Calculated properties

The O PKA in alumina (Al2O3) (corundum structure, bonded to 4 Al, 190-atom cell at 0 K, kicked about 3° off [11-20], 24° from pointing at a bonded neighbour, on a line that passes 0.2 Å from the O atom 4.8 Å ahead) was studied in r2SCAN molecular dynamics, where its maximum kinetic energy of any atom other than the PKA at a recoil energy of 11.9 eV equals 3.6 eV, its maximum kinetic energy of any atom other than the PKA at a recoil energy of 17.2 eV equals 5.3 eV, its maximum kinetic energy of any atom other than the PKA at a recoil energy of 20.6 eV equals 6.4 eV, its maximum kinetic energy of any atom other than the PKA at a recoil energy of 24.8 eV equals 7.7 eV, its maximum kinetic energy of any atom other than the PKA at a recoil energy of 29.7 eV equals 9.2 eV and its maximum kinetic energy of any atom other than the PKA at a recoil energy of 35.7 eV equals 10.8 eV. The O PKA in cubic magnesium oxide (MgO) (Fm-3m, No. 225) (bonded to 6 Mg, 184-atom cell at 0 K, kicked along [0.59 -0.85 -1], 46° from pointing at a bonded neighbour, on a line that passes 0.8 Å from the Mg atom 3.5 Å ahead) was studied in r2SCAN molecular dynamics, where its maximum kinetic energy of any atom other than the PKA at a recoil energy of 11.9 eV equals 1.1 eV, its maximum kinetic energy of any atom other than the PKA at a recoil energy of 14.3 eV equals 1.6 eV, its maximum kinetic energy of any atom other than the PKA at a recoil energy of 17.2 eV equals 2.0 eV, its maximum kinetic energy of any atom other than the PKA at a recoil energy of 20.6 eV equals 2.4 eV, its maximum kinetic energy of any atom other than the PKA at a recoil energy of 24.8 eV equals 5.4 eV and its maximum kinetic energy of any atom other than the PKA at a recoil energy of 29.7 eV equals 8.9 eV.